Calculated properties

Crystal, Symmetry, Case, Theory, Remark, Result
trigonal ordered Ga₀.₅Al₀.₅N, "P3m1, No. 156", "neutral vacancy on the Al sublattice (VAl) (site 2 of 3), cell size N_atoms = 48", GGA-PBE, "doubtful: the moment doesn't fit the electron count, so bands are partly filled on this k-mesh", M_tot per cell 2.035 μ_B; largest local magnetic moment (spin contribution) 0.428 μ_B
rhombohedral Co₃S₂Sn₂, "R3̄m, No. 166", "Ge dopant on a Sn site (GeSn) (6-fold site), 1/8 substitution", GGA-PBE, -, M_tot per cell 4 μ_B; largest local magnetic moment (spin contribution) 0.358 μ_B
rhombohedral AlGaO₃, "R32, No. 155", "Pb dopant on a Ga site (PbGa), 1/8 substitution", mBJ, -, M_tot per cell 1 μ_B; largest local magnetic moment (spin contribution) 0.256 μ_B
calcite-type NNaO₃, -, "Si dopant on a N site (SiN), x_Si = 12.5%", DFT-LDA, -, M_tot per cell 0.965 μ_B; largest local magnetic moment (spin contribution) 0.242 μ_B
trigonal Cd₂S₂SeZn, "P3m1, No. 156", "As dopant on a S site (AsS) (next to 3 Cd and 1 Zn), x_As = 25%", PBE0, doubtful, M_tot per cell 0.000 μ_B; largest local magnetic moment (spin contribution) 0.000 μ_B
trigonal AlIn₂Sb₃, "P3m1, No. 156", "Cd dopant on an Al site (CdAl), 1/4 substitution", HSEsol, doubtful, M_tot per cell 0.000 μ_B; largest local magnetic moment (spin contribution) 0.000 μ_B
AlN, -, "C dopant on a N site (CN), 1/24 substitution", GGA-PBE, -, M_tot per cell 1 μ_B; largest local magnetic moment (spin contribution) 0.328 μ_B
orthorhombic LiMnO₄V, "Cmcm, No. 63", "N dopant on an O site (N_O) (4-fold site), x_N = 12.5%", GGA-PBEsol, not the ground state, M_tot per cell 9 μ_B; largest local magnetic moment (spin contribution) 3.394 μ_B
hexagonal ordered Mg₀.₅Zn₀.₅O, "P6̄m2, No. 187", "N dopant on an O site (NO) (next to 3 Mg and 2 Zn), x_N = 6.25%", r²SCAN, -, M_tot per cell 1 μ_B; largest local magnetic moment (spin contribution) 0.370 μ_B
monoclinic ordered Cd₀.₂Mg₀.₈S, "Cm, No. 8", "neutral vacancy on the Mg sublattice (VMg) (site 2 of 4), cell size N_atoms = 30", AM05, -, M_tot per cell 1.949 μ_B; largest local magnetic moment (spin contribution) 0.432 μ_B
tetragonal InLiO₂, "I4₁/amd, No. 141", "Mn dopant on a Li site (MnLi), 1/8 substitution", r²SCAN, "doubtful: the moment doesn't fit the electron count, so bands are partly filled on this k-mesh", M_tot per cell 5.028 μ_B; largest local magnetic moment (spin contribution) 4.524 μ_B
rhombohedral N₈Si₃Zr₃, "R3, No. 146", "neutral vacancy on the N sublattice (VN) (next to 3 Si), cell size N_atoms = 28", r²SCAN, -, M_tot per cell 0.999 μ_B; largest local magnetic moment (spin contribution) 0.083 μ_B
monoclinic GeMg₂N₄Si, "Pc, No. 7", "neutral vacancy on the Si sublattice (VSi), cell size N_atoms = 32", PBEsol+D3(BJ), "doubtful: the moment doesn't fit the electron count, so bands are partly filled on this k-mesh", M_tot per cell 2.955 μ_B; largest local magnetic moment (spin contribution) 0.511 μ_B
α-CaF₂, -, "O dopant on a F site (OF), 1/16 substitution", GGA-PBEsol, -, M_tot per cell 1 μ_B
tetragonal Ga₂S₂Te, "I4₁md, No. 109", "Ge dopant on a Ga site (GeGa), 1/12 substitution", r2SCAN+rVV10, -, M_tot per cell 1 μ_B; largest local magnetic moment (spin contribution) 0.185 μ_B
monoclinic Cs₆S₆SnZn, "Cm, No. 8", "Cl dopant on a S site (ClS) (site 2 of 4), 1/12 substitution", GGA-PBE, -, M_tot per cell 1 μ_B; largest local magnetic moment (spin contribution) 0.447 μ_B
monoclinic AlIn₃N₆Sc₂, "Pm, No. 6", "Pb dopant on an In site (PbIn) (site 2 of 3), 1/6 substitution", GGA-PBEsol, doubtful, M_tot per cell 0.188 μ_B; largest local magnetic moment (spin contribution) 0.039 μ_B
orthorhombic Cl₂I₂Ta, "Immm, No. 71", "neutral vacancy on the I sublattice (VI) (site 2 of 2), cell size N_atoms = 30", rev-vdW-DF2, -, M_tot per cell 1 μ_B; largest local magnetic moment (spin contribution) 0.217 μ_B
M'-O₄TaY, -, "W dopant on a Ta site (WTa), 1/4 substitution", GGA-PBE, -, M_tot per cell 1 μ_B; largest local magnetic moment (spin contribution) 0.866 μ_B
trigonal ordered MoS₀.₅Se₁.₅, "P3m1, No. 156", "neutral interstitial F (Fᵢ), cell size N_atoms = 24", PBE+D3(BJ), doubtful, M_tot per cell 0.057 μ_B; largest local magnetic moment (spin contribution) 0.010 μ_B
cubic B₆Ba, "Pm3̄m, No. 221", "Cs dopant on a Ba site (CsBa), 1/4 substitution", WC, "doubtful: the moment doesn't fit the electron count, so bands are partly filled on this k-mesh", M_tot per cell 0.555 μ_B; largest local magnetic moment (spin contribution) 0.024 μ_B
ilmenite-type O₃SnZn, -, "In dopant on a Sn site (InSn), 1/8 substitution", PBE+D3(BJ), -, M_tot per cell 0.993 μ_B; largest local magnetic moment (spin contribution) 0.087 μ_B
spinel CoCr₂O₄, -, "neutral vacancy on the Co sublattice (VCo), cell size N_atoms = 28", revTPSS, -, M_tot per cell 13 μ_B; largest local magnetic moment (spin contribution) 2.643 μ_B
trigonal CdS₃Se₃Zn₅, "P3m1, No. 156", "neutral vacancy on the Zn sublattice (VZn) (site 3 of 5), cell size N_atoms = 36", r²SCAN, "doubtful: the moment doesn't fit the electron count, so bands are partly filled on this k-mesh", M_tot per cell 1.445 μ_B; largest local magnetic moment (spin contribution) 0.188 μ_B
ZrHfO4, I-4m2, "Bi substituting for Hf, 1 in 5", mBJ, -, M_tot per cell 1 μ_B; largest local magnetic moment (spin contribution) 0.175 μ_B
orthorhombic perovskite HfO₃Sr, "Pnma, No. 62", "Ta dopant on a Hf site (TaHf), x_Ta = 25%", r²SCAN, doubtful, M_tot per cell 0.294 μ_B; largest local magnetic moment (spin contribution) 0.090 μ_B
A-type Lu2O3, P-3m1, "Pb substituting for Lu, under -1.5% of biaxial strain in the (0001) plane, 1 in 12", GGA-PBE, doubtful, M_tot per cell 0.928 μ_B
trigonal HfS₂Se₂Zr, "P3m1, No. 156", "As dopant on a S site (AsS) (next to 3 Hf), +2.4% biaxial strain in the (0001) plane, 1/8 doping", GGA-PBE, doubtful, M_tot per cell 0.190 μ_B; largest local magnetic moment (spin contribution) 0.074 μ_B
orthorhombic CaLiN, "Pnma, No. 62", "neutral antisite Ca on the Li sublattice (CaLi), cell size N_atoms = 24", rSCAN, -, M_tot per cell 0.926 μ_B; largest local magnetic moment (spin contribution) 0.106 μ_B
CsKF2, P4/mmm, "neutral K vacancy, 32-atom cell", GGA-PBEsol, -, M_tot per cell 1 μ_B; largest local magnetic moment (spin contribution) 0.077 μ_B
K2TaNbO6, R3m, "Zr substituting for Nb, 1 in 4", r2SCAN+rVV10, doubtful, M_tot per cell 0.333 μ_B; largest local magnetic moment (spin contribution) 0.032 μ_B
LaBN2, P-1, "neutral B vacancy (site 1 of 3), 24-atom cell", GGA-PBE, -, M_tot per cell 1 μ_B; largest local magnetic moment (spin contribution) 0.323 μ_B